First-principles data

| Compound | System | Functional | Remark | Vacuum level offset ΔE_vac (positive polar face minus negative polar face) [eV] |
|---|---|---|---|---|
| Pca2_1 HfO2 (001) slab in vacuum (6 cation layers) | polar axis c, with 2 H2O taken up on each face and 1 × (H⁺ taken off on the positive face and H⁺ added on the negative face) per 26 Å² cell | HSE06 on r2SCAN+rVV10 geometries | not checked against measurements; sensitive to the arrangement of H | 0.88 |